Simulation summary

formula; symmetry; functional; result; experimental value
SrLi2Br4; P4122; HSEsol; "calculated lowest direct bandgap 5.75 eV; density ρ 3.54 g/cm^3; energy relative to the most stable decomposition products 39 meV/atom"; -
hexagonal diamond silicon; P63/mmc; DFT-r2SCAN; calculated lowest direct bandgap 1.39 eV; Si (Fd-3m): smallest direct gap = 3.4 eV (298 K, at Γ)